Simulation summary

formula & symmetry & theory & remark & magnetization M [Bohr magnetons per atom] \\
\hline
Hf5Nb3 & Pmma & r²SCAN & - & 0.00 \\
ScBeON & P3m1 & r²SCAN & - & 0.00 \\
SnK2Te3 & C2/m & r²SCAN & - & 0.00 \\
AlPa2C2 & Pnma & r²SCAN & - & 0.00 \\
ZrGaBiO5 & I4/mmm & r2SCAN+rVV10 & - & 0.00 \\
Bi14Fe12MoO42 & C2 & r2SCAN+rVV10 & - & 0.00 \\
ZrBi2CaS6 & C2 & r²SCAN & - & 0.00 \\
GeSbAsSe5 & Pnn2 & r2SCAN+rVV10 & - & 0.00 \\
HfMn3SrN5 & P4/nmm & r²SCAN & - & 0.30 \\
BaLa3O3 & P3m1 & r²SCAN & the magnetic order is undecided & 0.10 \\
Mo3WN6 & P2_1/m & r²SCAN & - & 0.00 \\
IrNiMn4 & P4/mmm & r²SCAN & - & 0.00 \\
Nb3Ca5O12 & P2_1/c & r²SCAN & - & 0.00 \\
PtSiSb2 & P4/mmm & r2SCAN+rVV10 & - & 0.00 \\
CrMoTi2B8 & R3m & r²SCAN & - & 0.00 \\
Cu2CdSiS4 & I-42m & r2SCAN+rVV10 & - & 0.00 \\
Al3Sn2F17 & Cm & r²SCAN & - & 0.00 \\
VLa2N3 & Immm & r²SCAN & - & 0.00 \\
ZrMnPbO5 & R32 & r2SCAN+U+rVV10 & the magnetic order is undecided & 0.00 \\
Sn2CoO6 & P-1 & r2SCAN+U+rVV10 & - & 0.00 \\
Ca5GeP2 & Pnma & r²SCAN & - & 0.00 \\
Al20Co3Fe5 & Amm2 & r²SCAN & - & 0.08 \\
In3Pt2Sc3 & P-62m & r²SCAN & - & 0.00 \\
Mo2CoF12 & P-1 & r2SCAN+U+rVV10 & - & 0.07 \\
IrGdO3 & Imm2 & r²SCAN & the magnetic order is undecided & 0.03 \\
SnMn2SiO6 & I2_12_12_1 & r2SCAN+U+rVV10 & - & 0.00 \\
Ru2PdO4 & Pm & r²SCAN & - & 0.04 \\
In2GeTe & I-42d & r2SCAN+rVV10 & - & 0.00 \\
Ni2CoTiSb4 & P3m1 & r2SCAN+rVV10 & - & 0.00 \\
BeMn3Nb3SiP & P-6 & r²SCAN & - & 0.00 \\
Ta5LaN4 & Pmmm & r²SCAN & - & 0.00 \\
Sr5Nb4O15 & P-3c1 & r2SCANh & - & 0.00 \\